First-principles data

We ran r2SCAN+rVV10 with HSE06 band edges on a S antisite on the Cd site (S(Cd)) in greenockite (cadmium sulphide) and found that its (-/2-) level relative to the valence band maximum is 1.85 eV and its (-/2-) level's depth below the conduction band minimum is 0.37 eV.

When a F self-interstitial (Fᵢ) in KLYF in P2₁/c, monoclinic is calculated with r2SCAN with HSE06 band edges, the (+/0) level relative to the valence band maximum is 0.78 eV, the (+/0) level's depth below the conduction band minimum is 8.78 eV, the (0/-) level relative to the valence band maximum is 2.30 eV and the (0/-) level's depth below the conduction band minimum is 7.26 eV.

When Si incorporated on the N sublattice (Si(N)) in C1 Hf2 N4 in P-3m1, trigonal (on the 2c site with fractional coordinates (0, 0, 0.15)) is calculated with HSE (remark: further charges may be stable), the (3+/+) level relative to the valence band maximum is 1.22 eV, the (3+/+) level's depth below the conduction band minimum is 2.32 eV, the (+/0) level relative to the valence band maximum is 2.11 eV, the (+/0) level's depth below the conduction band minimum is 1.43 eV, the (0/-) level relative to the valence band maximum is 2.25 eV and the (0/-) level's depth below the conduction band minimum is 1.29 eV.

When an Al vacancy (V(Al)) in BABF in P-62c, hexagonal is calculated with r2SCAN with HSE06 band edges, the (2+/+) level relative to the valence band maximum is 0.94 eV, the (2+/+) level's depth below the conduction band minimum is 7.36 eV, the (+/0) level relative to the valence band maximum is 1.03 eV, the (+/0) level's depth below the conduction band minimum is 7.27 eV, the (0/-) level relative to the valence band maximum is 2.15 eV and the (0/-) level's depth below the conduction band minimum is 6.15 eV.